bare Pt(111), C atom (in C5MoO5; bonded to O and Mo, and to Pt of the surface; one of 3 alike) of reacted Mo(CO)6 (split into C5MoO5 (on Pt) and CO (on Pt)), coverage 0.94 per nm²; r²SCAN+rVV10 (remark: other products may be lower); length of the C–O bond 1.16 Å; length of the C–Mo bond 1.99 Å; adsorbate–substrate bond distance d(C–Pt) 2.35 Å; height above the topmost non-hydrogen atom of the adsorbate-free surface 2.4 Å
amorphous Si2N2O with 1.7 NH2, 3.4 OH and 3.4 NH per nm², C atom (in CO; bonded to O, and to N and Si of the surface) of reacted CO (turned into CH2NO (with NH2 from the slab, on Si)), coverage 0.85 per nm²; r²SCAN+rVV10 (remark: one small patch, and a learned potential made the glass; the surface is metastable, as it has a lower form; other products may be lower); length of the C–O bond 1.23 Å; adsorbate–substrate bond distance d(C–N) 1.36 Å; adsorbate–substrate bond distance d(C–Si) 1.91 Å; height above the topmost non-hydrogen atom of the adsorbate-free surface 0.1 Å